Simulation summary

Compound & Case & Functional & Remark & Result \\
\hline
adsorbed layer of NH₃ on Al-terminated Ni₂Al₃(101̄1) & 1.21 nm² cell & optB88-vdW//rev-vdW-DF2 & not checked against measurements & ΔE_ads per adsorbate (mean, 0.8 nm^-2, negative = exothermic) -1.12 eV; ΔE_ads per adsorbate (mean, 4.1 nm^-2, negative = exothermic) -0.94 eV; ΔE_ads per adsorbate (mean, 5.8 nm^-2, negative = exothermic) -0.78 eV; ΔE_ads per adsorbate (mean, 8.3 nm^-2, negative = exothermic) -0.59 eV \\
AlCl/RuAl(110), Al/Ru-terminated surface & 1.01 nm² cell & rev-vdW-DF2 & not checked against measurements & ΔE_ads per adsorbate (mean, 1.0 nm^-2, negative = exothermic) -3.02 eV; ΔE_ads per adsorbate (mean, 7.9 nm^-2, negative = exothermic) -3.44 eV; ΔE_ads per adsorbate (mean, 8.9 nm^-2, negative = exothermic) -3.31 eV; ΔE_ads per adsorbate (mean, 9.9 nm^-2, negative = exothermic) -3.18 eV; ΔE_ads per adsorbate (mean, 10.9 nm^-2, negative = exothermic) -2.92 eV; ΔE_ads per adsorbate (mean, 11.8 nm^-2, negative = exothermic) -2.70 eV \\
adlayer of 1,5-cyclooctadiene on the Rh(100) surface & 1.16 nm² cell, cod: 1,5-cyclooctadiene & rev-vdW-DF2 & not checked against measurements; a forced packing, past saturation & ΔE_ads per adsorbate (mean, 4.3 nm^-2, negative = exothermic) -0.42 eV \\
an adlayer of AlCl on Al/Cu-terminated η2-CuAl(001) (axes b < c < a) & 1.23 nm² cell & rev-vdW-DF2 & not checked against measurements & ΔE_ads per adsorbate (mean, 0.8 nm^-2, negative = exothermic) -1.90 eV; ΔE_ads per adsorbate (mean, 1.6 nm^-2, negative = exothermic) -2.03 eV; ΔE_ads per adsorbate (mean, 2.4 nm^-2, negative = exothermic) -2.04 eV; ΔE_ads per adsorbate (mean, 3.2 nm^-2, negative = exothermic) -2.06 eV; ΔE_ads per adsorbate (mean, 4.1 nm^-2, negative = exothermic) -2.07 eV; ΔE_ads per adsorbate (mean, 5.7 nm^-2, negative = exothermic) -2.05 eV \\
adlayer of iPr-dad on Al-terminated NiAl(100) & 1.49 nm² cell, iPr-dad: 1,4-diisopropyl-1,4-diazabutadiene & rev-vdW-DF2 & not checked against measurements; a forced packing, past saturation & ΔE_ads per adsorbate (mean, 2.7 nm^-2, negative = exothermic) -2.49 eV \\